According to DFT-LDA, tetragonal NaZn2GaO4 (space group I-42m) has a mean electron effective mass of 0.24 electron masses.
At the HISS level, the (010) monoclinic InGa4AsSb4 surface (space group Cm) (4.3 Å thin film) (remark: doubtful: it includes the strain energy of another functional's geometry) shows a surface energy of 0.5 J/m².
According to r2SCAN meta-GGA, orthorhombic Ti12HfIn3 (space group Imm2) has a formation energy of -0.1 eV per atom.
According to PET-OMAD-S (machine-learned potential), cubic ScAuAgGa (space group F-43m) has a bulk modulus of 105 GPa.